Simulation summary

Crystal; Case; Method; Remark; Bond length F-C [Å]; Bond length F-Hf (to the surface) [Å]; Height above the adsorbate-free surface's top heavy atom [Å]
bare, unpassivated (-111) surface of the monoclinic polymorph of HfO₂; "F atom (in C5HF6O2; bonded to C, and to Hf of the surface) of reacted hexafluoroacetylacetone (enol) (split into C5HF6O2 (on Hf) and H (on O)), 0.76 nm⁻² coverage"; r²SCAN+rVV10; other products may be lower; 1.38; 2.48; 1.3